First-principles data

Crystal  Symmetry  System  Functional  Remark  Result
Mo2Co2Ni3Si8  R3m  Ge substituting for Si (site 6 of 8), 1 in 24  r2SCAN  -  length of lattice vector a 3.774 Å; c 48.93 Å; average distance from the dopant site to its 10 nearest neighbors 2.664 Å; relative change in mean atomic volume 0.374 %
AlSr(11-20)  R-3m  4.5 Å film  HSE06  -  N(E) within ~0.2 eV of EF 0.923 states/eV per atom
MgBeSe2  P3m1  -  PBE0@PBE  -  computed minimum direct energy gap 4.351 eV
ordered PbSe0.375Te0.625  Pmm2  neutral Te vacancy defect (Vac_Te) (site 3 of 3), 32-atom cell  HSE06  -  average outward breathing displacement of the defect's nearest neighbours -0.096 Å; maximum host-atom displacement Δr_max 0.891 Å
BGaInP3(010)  Cm  5.5 Å film  HSE06  -  ionization energy 5.65 eV
ordered YAs0.25Sb0.75  Cmmm  -  r2SCAN  -  length of lattice vector a 8.664 Å; lattice parameter b 12.23 Å; c 4.318 Å
ordered Ge0.6Si0.4  Imm2  -  r2SCAN  -  length of lattice vector a 3.941 Å; lattice parameter b 3.943 Å; c 27.83 Å
orthorhombic Cu2GeSe3  -  S at the Se position (S_Se) (next to 3 Cu and 1 Ge), 1 in 15  SG4  -  N(E) within ~0.4 eV of EF 0.190 states/eV per atom
La3O6Y  P-6m2  neutral La vacancy defect (Vac_La) (site 2 of 3), 30-atom cell  RS-DDH  -  computed largest Eg near the Fermi energy 3.289 eV; total spin moment per cell 1 μB; maximum local spin moment 0.260 μB
S2Se2SnZr  Cc  neutral Se vacancy defect (Vac_Se) (next to 2 Sn and 1 Zr), 24-atom cell  r2SCAN  -  average outward breathing displacement of the defect's nearest neighbours 0.148 Å; maximum host-atom displacement Δr_max 0.394 Å
MnPt6Ni5  P2/m  (001) surface, 6.5 Å film  PBEsol+SOC  -  magnetic moment 0.65 μB per atom
CaAg2GaS4  I-42m  -  HSE06  -  N(E) within ~0.2 eV of EF 0.239 states/eV per atom
In2SSi2Te5  -  isolated sheet  HSE06  doubtful  ionization energy 5.78 eV
Mg2O4Zr(010)  C2/m  6.6 Å film  MVS  -  CBM depth below vacuum 1.44 eV
CN5Nb5W  Cm  neutral N vacancy defect (Vac_N) (site 3 of 5), 36-atom cell, from the pure elements  r2SCAN  -  formation energy 3.11 eV
Ni2Si2Zr(100)  I4/mmm  7.5 Å film  vdW-DF-cx  -  WF 4.41 eV